Within DFT (r2SCAN), O vacancy in the vicinity of the a-In$_{3}$GaZn$_{2}$O$_{8}$/a-Al$_{2}$O$_{3}$ interface (distance to interface 1 = 3.2 Å, in a-Al$_{2}$O$_{3}$, Al coordination number 3) (remark: one site in one model; shallow levels aren't counted; a lower structure may be missing) is found to have a thermodynamically stable charge state for all Fermi levels in the gap of amorphous In$_{3}$GaZn$_{2}$O$_{8}$ of 2 e.
Within TASK, hydrogen interstitial close to the amorphous HfO$_{2}$/amorphous In$_{3}$GaZn$_{2}$O$_{8}$ interface (within amorphous HfO$_{2}$, 0.6 Å off interface 1, attached to 1 O in charge state q = +1, to 2 Hf and 1 Zn in charge state q = -1) (remark: one site in one model; shallow levels aren't counted) is found to have a thermodynamically stable charge state for all Fermi levels in the gap of amorphous In$_{3}$GaZn$_{2}$O$_{8}$ of 1 e.